First-principles data

Task: estimate the HSE result for the Ga-Pt pair (GaSi–PtSi) in elemental silicon (charge 0, spin 1/2, about Cs symmetry, nucleus: Si with 1 Pt at 2.33 Å and 3 Si at 2.35 to 2.39 Å, 2.33 Å from the atom with the most spin, mean of 2 alike).
Answer: ∫(ρ↑ − ρ↓) dV over the atom's Voronoi cell 0.066 electrons, atomic s spin population ρs (PAW sphere) 0.003 electrons, spin-up minus spin-down p occupation in the atom's PAW sphere 0.017 electrons and d-orbital spin population in the atom's PAW sphere 0.004 electrons